Task: estimate the BEEF-vdW result for TiBiSe2 in P-6m2, No. 187.
Answer: density of states within about 0.2 eV of the Fermi level 0.405 states/eV per atom, mean Fermi velocity 5.541 10⁵ m/s and largest spin moment on one atom 0.634 μB

Task: estimate the hybrid DFT (HSE06) result for ZrTa2NbN4 in P4mm, No. 99 (remark: doubtful: it includes the strain energy of another functional's geometry).
Answer: energy of formation -1.2 eV/atom

Q: What does r²SCAN+D3(BJ)-ATM give for silicon substituting for gallium (next to 1 Au and 4 Te) in AuGaTe2 in P1, No. 1 (1 of 8 replaced)?
A: The substitution energy is 1.3 eV.

Task: estimate the hybrid DFT (HSE06) result for NiPd2Sn4 in P1, No. 1 (remark: doubtful: it includes the strain energy of another functional's geometry).
Answer: energy of mixing from Ni3Sn4 and Pd3Sn4 in the C2/m structure 12.65 meV/atom